Calculated properties

amorphous In-Ga-Zn oxide (In:Ga:Zn = 4:1:1) by TASK (remark: a learned potential made the glass; not checked against measurements) -> average effective mass of electrons 0.263 mₑ
gas-phase DEA channel CF3CH2OH + e⁻ → CF3CH2 + OH⁻, parent molecule: 2,2,2-trifluoroethanol by r2SCAN-D4//ωB97X-D3(BJ) (remark: not checked against measurements) -> thermochemical threshold at 0 K 2.13 eV
reaction RuCl(NH2)(g) + e⁻ → Ru(NH2)⁺(g) + Cl(g) + 2e⁻ by CCSD(T)//ωB97X-D3(BJ) (remark: not checked against measurements) -> thermochemical threshold at 0 K 11.45 eV
Ge (germanium), oxygen on a lattice site (O_Ge), defect charge -2, Cs point symmetry, lattice constants taken from experiment by DFT-PBEsol -> mean bond length d_O–Ge from the defect O to its 2 nearest Ge atoms (64-atom host supercell, 1×1×1 k-mesh) 1.858 Å
benzaldehyde adsorbed on bare W(110), 0.88 intact molecules per nm² by r2SCAN+rVV10 -> net charge of the adsorbed species by Bader partitioning -1.85 e, Φ(with adsorbate) − Φ(without adsorbate) -0.76 eV
alpha-quartz silicon(IV) oxide in P3_221, No. 154, tin-fluorine pair (Sn_Si–F_i), charge 0, spin 1/2, about C1 symmetry, nucleus: Si with 4 O at 1.60 to 1.62 Å, 3.98 Å from the atom with the most spin by r2SCAN on HSE06 geometries (remark: HSE06, which gave the structure, may spread the hole too far) -> Voronoi spin population of the atom 0.000 electrons
dissociative ionization of gaseous GeH3Br into GeH2Br + H⁺ + 2 e⁻ by electron impact by r2SCAN-D4//ωB97X-D3(BJ) (remark: not checked against measurements) -> thermochemical threshold at 0 K 16.95 eV
Al located at the Σ5 (001) twist grain boundary of fcc Rh, one impurity atom per 0.72 nm² by RPBE (remark: only its sign in r2SCAN was checked against measurements) -> Rice-Wang strengthening energy per solute atom (positive = strengthening, negative = embrittling), solute in its most stable site on either fracture surface 0.00 eV
Mn on the Ni site at the (110) twin boundary in MnP-type NiSi, 2.94 solute atoms/nm² by LDA + Landauer transport (remark: the same calculation in r2SCAN missed its lab check on pure metals' clean boundaries; the functionals differ widely on the added resistance; what a magnetic solute adds depends strongly on the functional; the functionals differ on the solute's moment; may not be converged) -> solute contribution to the specific grain boundary resistance 0.6 fΩ m², specific resistance 1.74 fΩ m², mean electron reflectivity 51.8 %, area-normalized Landauer conductance 0.2982 ×10¹⁵ S/m²
RuAl(110) slab, initially bare, with N surface coverage of 12.0 atoms per square nanometre, 1.00 nm² surface cell by r2SCAN+rVV10 (remark: a rebuilt layer, which a real surface needn't reach; r2SCAN+rVV10's magnetism here may be an artefact) -> broken backbonds per supercell 34
glassy InGaZnO4, O atom (neighbours Ga at 1.97 Å (which has 5 O), In at 2.07 Å (5 O), In at 2.08 Å (5 O)), pristine structure from quench run 2, 1 eV line broadening, absolute energy scale set by the measured peak of ZnO by r2SCAN with a full core hole (remark: not checked against measurements; a learned potential made the glass) -> O K-edge XAS peak cross-section (1st of 3 peaks) 0.83 Mb, σ_abs at O K-edge peak 2 of 3 0.62 Mb, absolute height of the 3rd of 3 oxygen K-edge absorption peaks 0.41 Mb
Hacac* on Ru(0001), Hacac: acetylacetone (enol) by rev-vdW-DF2 (remark: this method missed its lab check) -> adsorption energy (negative values indicate binding) -1.78 eV, ΔE_f (vs. CH4(g), H2O(g), H2(g)) 3.52 eV
aqueous-phase [Ni(C2H3N3)(H2O)5]2+, octahedral, triplet, ligand bound by 1 ring N, protonated at ring N; ligand, in any protonation state: 1,2,3-triazole by B3LYP-D4/C-PCM with 12 explicit outer waters -> average Ni–N(ring) bond length 2.080 Å, average Ni–O distance to the coordinated water molecules 2.111 Å, number of solute–outer water hydrogen bonds with the solute as donor 10, number of H-bonds accepted from outer-shell waters 4
gas-phase dissociative ionization e⁻ + BMe(OH)2 → B(OH)2 + CH3⁺ + 2 e⁻ by r2SCAN-D4//ωB97X-D3(BJ) (remark: not checked against measurements) -> thermochemical threshold at 0 K 14.30 eV
ligand exchange [Cd(H2O)7]²⁺ + HO2⁻ ⇄ [Cd(HO2)(H2O)5]⁺ + 2 H2O in aqueous medium, ligand, in any protonation state: peroxide by ωB97M-V/C-PCM//B3LYP-D4 with no outer waters (remark: the same calculation in ωB97M-V/SMD missed its lab check; a structure keeps a stray imaginary mode) -> decadic logarithm of the complexation constant at 25 °C 16.2
AlN (aluminium nitride), silicon-nitrogen pair (Si_Al–N_i), most stable geometry for each charge state by DFT-HSE06 (remark: not checked against measurements) -> defect relaxation volume for q = 0 6.9 Å³, strain derivative of the formation energy in charge state 0 under tensile biaxial strain in the (001) plane -195 meV/%, strain derivative of the defect formation energy for uniaxial stress along [100] (tensile strain positive), charge state 0, minimum over defect orientations -119 meV/%, strain derivative of the defect formation energy for uniaxial stress along [100] (tensile strain positive), charge state 0, maximum over defect orientations 30 meV/%